Simulation summary

With r²SCAN+rVV10 and r²SCAN, we obtain for Se$_3$S$_2$ (space group Cc) a frequency of the strongest IR mode of 355 cm-1, an integrated molar absorption coefficient of the strongest IR band of 15.5 km/mol, a total IR intensity of 61.6 km/mol and a highest polar LO phonon frequency of 424 cm-1.
Calculations on ZnCaBaP$_2$ (space group Cmc2$_1$) with r²SCAN+rVV10 and r²SCAN yield a frequency of the strongest IR mode of 250 cm-1, an integrated molar absorption coefficient of the strongest IR band of 808 km/mol, a total IR intensity of 2556 km/mol and a highest polar LO phonon frequency of 323 cm-1.
Calculations on NaYPO$_4$F (space group C2/m) with r2SCAN yield a frequency of the strongest IR mode of 984 cm-1, an integrated molar absorption coefficient of the strongest IR band of 1099 km/mol, a total IR intensity of 5079 km/mol and a highest polar LO phonon frequency of 1177 cm-1.
With r2SCAN, we obtain for CsAs$_3$O$_8$ (space group C2/c) a frequency of the strongest IR mode of 499 cm-1, an integrated molar absorption coefficient of the strongest IR band of 903 km/mol, a total IR intensity of 7379 km/mol and a highest polar LO phonon frequency of 895 cm-1.
Calculations on TiZnN$_2$ (space group I-42d) with r2SCAN yield a frequency of the strongest IR mode of 599 cm-1, an integrated molar absorption coefficient of the strongest IR band of 3140 km/mol, a total IR intensity of 5836 km/mol and a highest polar LO phonon frequency of 818 cm-1.
With r2SCAN, we obtain for chalcopyrite SnBeP$_2$ a frequency of the strongest IR mode of 538 cm-1, an integrated molar absorption coefficient of the strongest IR band of 504 km/mol, a total IR intensity of 1295 km/mol and a highest polar LO phonon frequency of 590 cm-1.
With r²SCAN+U and HSE06, we obtain for FeScAs$_2$O$_8$ (space group I-4m2) a frequency of the strongest IR mode of 767 cm-1, an integrated molar absorption coefficient of the strongest IR band of 3530 km/mol, a total IR intensity of 10574 km/mol and a highest polar LO phonon frequency of 962 cm-1.
With r²SCAN+U and HSE06, we obtain for WScBa$_2$O$_6$ (space group R-3m) a frequency of the strongest IR mode of 235 cm-1, an integrated molar absorption coefficient of the strongest IR band of 3366 km/mol, a total IR intensity of 13194 km/mol and a highest polar LO phonon frequency of 666 cm-1.